r²SCAN predicts that the B–Mg complex (B_Al–Mg_Al) in aluminum nitride (AlN) (charge -1, atom: N with 1 B at 1.59 Å, 2 Al at 1.89 to 1.90 Å and 1 Mg at 2.07 Å, 1.6 Å from the defect) has a N Bader charge q (ground state) of -2.32 e and a Δq_Bader(N) relative to the pristine bulk of 0.08 e.

r²SCAN on r²SCAN+rVV10 geometries predicts that an N atom (bonded to 2 C and Ti, and to Si of the surface) of intact adsorbed Ti(NMe2)4 on silicon (100) surface in the 2×1 reconstruction with one fluorine atom bonded to each dimer atom (coverage 0.85 × 10¹⁴ cm⁻²) (remark: partly dissociated, with a bond stretched by over 18%; at best metastable, as a reacted form is lower) has a ground-state QTAIM charge of N of -1.46 e, a QTAIM charge of N in the presence of the core hole, including the hole's charge of -1.30 e and an increase in the adsorbate's Bader electron population with the core hole (an overestimate of the charge transfer) of 0.22.